DFT results

PBE predicts that ClNi2P in P-4m2, tetragonal (ε_biax = +2% in the (001) plane) has a strain energy of 3.327 meV atom⁻¹ and a mean biaxial stress (tension positive) of 1.781 GPa. PET-OMAD-S (machine-learned potential) gives ZrTiWSi6 in P2 (+1.5% biaxial strain in the (001) plane, other dimensions held) a strain energy of 7.680 meV atom⁻¹ and a mean biaxial stress (tension positive) of 5.549 GPa. revPBE predicts that Cd2Zn3Se4Te in Imm2 (+1.5% biaxial strain in the (001) plane) has a strain energy of 2.022 meV atom⁻¹ and a mean biaxial stress (tension positive) of 0.726 GPa. MEAM (force field) gives Fe2MnNi in C2/m, monoclinic (ε_biax = -1% in the (001) plane) a strain energy of 1.461 meV atom⁻¹ and a mean biaxial stress (tension positive) of -2.037 GPa. PBE predicts that BiCu6Ga in P-6m2, hexagonal (ε_biax = +1% in the (0001) plane) (remark: doubtful) has a strain energy of 0.500 meV atom⁻¹. PBE+D3(BJ) predicts that HfS4Sn in P-3m1, trigonal (ε_biax = +0.8% in the (0001) plane) has a strain energy of 1.335 meV atom⁻¹ and a mean biaxial stress (tension positive) of 1.266 GPa. PET-OMat-S (machine-learned potential) predicts that GeSi5W3 in Cm, monoclinic (ε_biax = -1% in the (010) plane) has a strain energy of 4.441 meV atom⁻¹ and a mean biaxial stress (tension positive) of -5.323 GPa. PBE gives C3Si2Sn in P3m1, trigonal (ε_biax = -2% in the (0001) plane) a strain energy of 13.71 meV atom⁻¹ and a mean biaxial stress (tension positive) of -8.886 GPa.